Calculated properties

delafossite CuCoO2 in R-3m, temperature: 300, grain: 20
functional: Boltzmann equation in PET-MAD, on a structure that the potential relaxed and DFT didn't
mean phonon thermal conductivity κ_ph at 300 K from the Peierls-Boltzmann equation with a learned interatomic potential: 99.88 W m⁻¹ K⁻¹
largest eigenvalue of the κ_l tensor at 300 K (MLIP + BTE): 103.23 W m⁻¹ K⁻¹
smallest principal value of the MLIP-based BTE lattice thermal conductivity tensor at 300 K: 98.21 W m⁻¹ K⁻¹
ratio of κ_L along the most conductive direction to that along the least conductive at 300 K (Boltzmann transport, ML interatomic potential): 1.05
average isotopically pure lattice thermal conductivity at 300 K (BTE, machine-learning potential): 102.35 W m⁻¹ K⁻¹
mode-averaged relative phonon linewidth ⟨Γ/ω⟩ (MLFF + BTE, 300 K): 1.2 %

DyScOS2 in Pnma, temperature: 300
functional: Boltzmann equation in PET-OMat, on a structure that the potential relaxed and DFT didn't
mean phonon thermal conductivity κ_ph at 300 K from the Peierls-Boltzmann equation with a learned interatomic potential: 3.61 W m⁻¹ K⁻¹
largest eigenvalue of the κ_l tensor at 300 K (MLIP + BTE): 6.00 W m⁻¹ K⁻¹
smallest principal value of the MLIP-based BTE lattice thermal conductivity tensor at 300 K: 1.87 W m⁻¹ K⁻¹
ratio of κ_L along the most conductive direction to that along the least conductive at 300 K (Boltzmann transport, ML interatomic potential): 3.20
average isotopically pure lattice thermal conductivity at 300 K (BTE, machine-learning potential): 3.62 W m⁻¹ K⁻¹
mode-averaged relative phonon linewidth ⟨Γ/ω⟩ (MLFF + BTE, 300 K): 1.7 %

La2HgS2Br4 in P-1, temperature: 300
functional: Boltzmann equation in PET-MAD, on a structure that the potential relaxed and DFT didn't
mean phonon thermal conductivity κ_ph at 300 K from the Peierls-Boltzmann equation with a learned interatomic potential: 0.98 W m⁻¹ K⁻¹
largest eigenvalue of the κ_l tensor at 300 K (MLIP + BTE): 1.46 W m⁻¹ K⁻¹
smallest principal value of the MLIP-based BTE lattice thermal conductivity tensor at 300 K: 0.62 W m⁻¹ K⁻¹
ratio of κ_L along the most conductive direction to that along the least conductive at 300 K (Boltzmann transport, ML interatomic potential): 2.33
average isotopically pure lattice thermal conductivity at 300 K (BTE, machine-learning potential): 0.98 W m⁻¹ K⁻¹
mode-averaged relative phonon linewidth ⟨Γ/ω⟩ (MLFF + BTE, 300 K): 4.1 %

LiTaO2 in R3m, temperature: 300
functional: Boltzmann equation in PET-MAD, on a structure that the potential relaxed and DFT didn't
mean phonon thermal conductivity κ_ph at 300 K from the Peierls-Boltzmann equation with a learned interatomic potential: 21.05 W m⁻¹ K⁻¹
largest eigenvalue of the κ_l tensor at 300 K (MLIP + BTE): 28.19 W m⁻¹ K⁻¹
smallest principal value of the MLIP-based BTE lattice thermal conductivity tensor at 300 K: 6.78 W m⁻¹ K⁻¹
ratio of κ_L along the most conductive direction to that along the least conductive at 300 K (Boltzmann transport, ML interatomic potential): 4.16
average isotopically pure lattice thermal conductivity at 300 K (BTE, machine-learning potential): 21.12 W m⁻¹ K⁻¹
mode-averaged relative phonon linewidth ⟨Γ/ω⟩ (MLFF + BTE, 300 K): 2.4 %

La3PSe3 in Pm-3m, temperature: 300
functional: Boltzmann equation in PET-MAD, on a structure that the potential relaxed and DFT didn't
mean phonon thermal conductivity κ_ph at 300 K from the Peierls-Boltzmann equation with a learned interatomic potential: 4.50 W m⁻¹ K⁻¹
largest eigenvalue of the κ_l tensor at 300 K (MLIP + BTE): 4.50 W m⁻¹ K⁻¹
smallest principal value of the MLIP-based BTE lattice thermal conductivity tensor at 300 K: 4.50 W m⁻¹ K⁻¹
ratio of κ_L along the most conductive direction to that along the least conductive at 300 K (Boltzmann transport, ML interatomic potential): 1.00
average isotopically pure lattice thermal conductivity at 300 K (BTE, machine-learning potential): 4.54 W m⁻¹ K⁻¹
mode-averaged relative phonon linewidth ⟨Γ/ω⟩ (MLFF + BTE, 300 K): 1.6 %

ThB2As2Se2 in Cccm, temperature: 300, grain: 50
functional: Boltzmann equation in PET-MAD, on a structure that the potential relaxed and DFT didn't
mean phonon thermal conductivity κ_ph at 300 K from the Peierls-Boltzmann equation with a learned interatomic potential: 4.64 W m⁻¹ K⁻¹
largest eigenvalue of the κ_l tensor at 300 K (MLIP + BTE): 6.23 W m⁻¹ K⁻¹
smallest principal value of the MLIP-based BTE lattice thermal conductivity tensor at 300 K: 3.62 W m⁻¹ K⁻¹
ratio of κ_L along the most conductive direction to that along the least conductive at 300 K (Boltzmann transport, ML interatomic potential): 1.72
average isotopically pure lattice thermal conductivity at 300 K (BTE, machine-learning potential): 4.76 W m⁻¹ K⁻¹
mode-averaged relative phonon linewidth ⟨Γ/ω⟩ (MLFF + BTE, 300 K): 1.0 %

stannite-type CuZn2GaS4, temperature: 300
functional: Boltzmann equation in PET-MAD, on a structure that the potential relaxed and DFT didn't
mean phonon thermal conductivity κ_ph at 300 K from the Peierls-Boltzmann equation with a learned interatomic potential: 11.90 W m⁻¹ K⁻¹
largest eigenvalue of the κ_l tensor at 300 K (MLIP + BTE): 11.93 W m⁻¹ K⁻¹
smallest principal value of the MLIP-based BTE lattice thermal conductivity tensor at 300 K: 11.83 W m⁻¹ K⁻¹
ratio of κ_L along the most conductive direction to that along the least conductive at 300 K (Boltzmann transport, ML interatomic potential): 1.01
average isotopically pure lattice thermal conductivity at 300 K (BTE, machine-learning potential): 12.06 W m⁻¹ K⁻¹
mode-averaged relative phonon linewidth ⟨Γ/ω⟩ (MLFF + BTE, 300 K): 2.5 %

BaIn2O4 in P21/m, temperature: 300
functional: Boltzmann equation in PET-MAD, on a structure that the potential relaxed and DFT didn't
mean phonon thermal conductivity κ_ph at 300 K from the Peierls-Boltzmann equation with a learned interatomic potential: 6.14 W m⁻¹ K⁻¹
largest eigenvalue of the κ_l tensor at 300 K (MLIP + BTE): 6.76 W m⁻¹ K⁻¹
smallest principal value of the MLIP-based BTE lattice thermal conductivity tensor at 300 K: 5.66 W m⁻¹ K⁻¹
ratio of κ_L along the most conductive direction to that along the least conductive at 300 K (Boltzmann transport, ML interatomic potential): 1.19
average isotopically pure lattice thermal conductivity at 300 K (BTE, machine-learning potential): 6.16 W m⁻¹ K⁻¹
mode-averaged relative phonon linewidth ⟨Γ/ω⟩ (MLFF + BTE, 300 K): 2.2 %

Ca3PdO4 in C2/m, temperature: 300
functional: Boltzmann equation in PET-MAD, on a structure that the potential relaxed and DFT didn't
mean phonon thermal conductivity κ_ph at 300 K from the Peierls-Boltzmann equation with a learned interatomic potential: 11.15 W m⁻¹ K⁻¹
largest eigenvalue of the κ_l tensor at 300 K (MLIP + BTE): 20.95 W m⁻¹ K⁻¹
smallest principal value of the MLIP-based BTE lattice thermal conductivity tensor at 300 K: 5.17 W m⁻¹ K⁻¹
ratio of κ_L along the most conductive direction to that along the least conductive at 300 K (Boltzmann transport, ML interatomic potential): 4.05
average isotopically pure lattice thermal conductivity at 300 K (BTE, machine-learning potential): 11.44 W m⁻¹ K⁻¹
mode-averaged relative phonon linewidth ⟨Γ/ω⟩ (MLFF + BTE, 300 K): 1.4 %

KNaTa2S4 in P-3m1, temperature: 300
functional: Boltzmann equation in PET-MAD, on a structure that the potential relaxed and DFT didn't
mean phonon thermal conductivity κ_ph at 300 K from the Peierls-Boltzmann equation with a learned interatomic potential: 12.72 W m⁻¹ K⁻¹
largest eigenvalue of the κ_l tensor at 300 K (MLIP + BTE): 17.56 W m⁻¹ K⁻¹
smallest principal value of the MLIP-based BTE lattice thermal conductivity tensor at 300 K: 3.03 W m⁻¹ K⁻¹
ratio of κ_L along the most conductive direction to that along the least conductive at 300 K (Boltzmann transport, ML interatomic potential): 5.80
average isotopically pure lattice thermal conductivity at 300 K (BTE, machine-learning potential): 12.81 W m⁻¹ K⁻¹
mode-averaged relative phonon linewidth ⟨Γ/ω⟩ (MLFF + BTE, 300 K): 1.0 %

NaTaWS4 in Pmma, temperature: 300
functional: Boltzmann equation in PET-MAD, on a structure that the potential relaxed and DFT didn't
mean phonon thermal conductivity κ_ph at 300 K from the Peierls-Boltzmann equation with a learned interatomic potential: 9.39 W m⁻¹ K⁻¹
largest eigenvalue of the κ_l tensor at 300 K (MLIP + BTE): 13.87 W m⁻¹ K⁻¹
smallest principal value of the MLIP-based BTE lattice thermal conductivity tensor at 300 K: 0.87 W m⁻¹ K⁻¹
ratio of κ_L along the most conductive direction to that along the least conductive at 300 K (Boltzmann transport, ML interatomic potential): 15.99
average isotopically pure lattice thermal conductivity at 300 K (BTE, machine-learning potential): 9.61 W m⁻¹ K⁻¹
mode-averaged relative phonon linewidth ⟨Γ/ω⟩ (MLFF + BTE, 300 K): 1.0 %

Dy3BiGe3S12 in R3c, temperature: 300
functional: Boltzmann equation in PET-OMat, on a structure that the potential relaxed and DFT didn't
mean phonon thermal conductivity κ_ph at 300 K from the Peierls-Boltzmann equation with a learned interatomic potential: 0.32 W m⁻¹ K⁻¹
largest eigenvalue of the κ_l tensor at 300 K (MLIP + BTE): 0.41 W m⁻¹ K⁻¹
smallest principal value of the MLIP-based BTE lattice thermal conductivity tensor at 300 K: 0.28 W m⁻¹ K⁻¹
ratio of κ_L along the most conductive direction to that along the least conductive at 300 K (Boltzmann transport, ML interatomic potential): 1.47
average isotopically pure lattice thermal conductivity at 300 K (BTE, machine-learning potential): 0.33 W m⁻¹ K⁻¹
mode-averaged relative phonon linewidth ⟨Γ/ω⟩ (MLFF + BTE, 300 K): 7.2 %

KBeB3N4 in P-6m2, temperature: 300
functional: Boltzmann equation in PET-MAD, on a structure that the potential relaxed and DFT didn't
mean phonon thermal conductivity κ_ph at 300 K from the Peierls-Boltzmann equation with a learned interatomic potential: 18.14 W m⁻¹ K⁻¹
largest eigenvalue of the κ_l tensor at 300 K (MLIP + BTE): 26.16 W m⁻¹ K⁻¹
smallest principal value of the MLIP-based BTE lattice thermal conductivity tensor at 300 K: 2.10 W m⁻¹ K⁻¹
ratio of κ_L along the most conductive direction to that along the least conductive at 300 K (Boltzmann transport, ML interatomic potential): 12.43
average isotopically pure lattice thermal conductivity at 300 K (BTE, machine-learning potential): 19.94 W m⁻¹ K⁻¹
mode-averaged relative phonon linewidth ⟨Γ/ω⟩ (MLFF + BTE, 300 K): 5.6 %

TiFeOsSi in P3m1, temperature: 300
functional: Boltzmann equation in PET-OMat (on a structure that the potential relaxed and DFT didn't)
mean phonon thermal conductivity κ_ph at 300 K from the Peierls-Boltzmann equation with a learned interatomic potential: 12.96 W m⁻¹ K⁻¹

FePSe in P21212, temperature: 300
functional: Boltzmann equation in PET-MAD, on a structure that the potential relaxed and DFT didn't
mean phonon thermal conductivity κ_ph at 300 K from the Peierls-Boltzmann equation with a learned interatomic potential: 23.55 W m⁻¹ K⁻¹
largest eigenvalue of the κ_l tensor at 300 K (MLIP + BTE): 26.01 W m⁻¹ K⁻¹
smallest principal value of the MLIP-based BTE lattice thermal conductivity tensor at 300 K: 19.74 W m⁻¹ K⁻¹
ratio of κ_L along the most conductive direction to that along the least conductive at 300 K (Boltzmann transport, ML interatomic potential): 1.32
average isotopically pure lattice thermal conductivity at 300 K (BTE, machine-learning potential): 25.48 W m⁻¹ K⁻¹
mode-averaged relative phonon linewidth ⟨Γ/ω⟩ (MLFF + BTE, 300 K): 0.3 %

BaCa(CO3)2 in P21/m, temperature: 300
functional: Boltzmann equation in PET-MAD, on a structure that the potential relaxed and DFT didn't
mean phonon thermal conductivity κ_ph at 300 K from the Peierls-Boltzmann equation with a learned interatomic potential: 1.17 W m⁻¹ K⁻¹
largest eigenvalue of the κ_l tensor at 300 K (MLIP + BTE): 1.44 W m⁻¹ K⁻¹
smallest principal value of the MLIP-based BTE lattice thermal conductivity tensor at 300 K: 0.92 W m⁻¹ K⁻¹
ratio of κ_L along the most conductive direction to that along the least conductive at 300 K (Boltzmann transport, ML interatomic potential): 1.56
average isotopically pure lattice thermal conductivity at 300 K (BTE, machine-learning potential): 1.19 W m⁻¹ K⁻¹
mode-averaged relative phonon linewidth ⟨Γ/ω⟩ (MLFF + BTE, 300 K): 7.5 %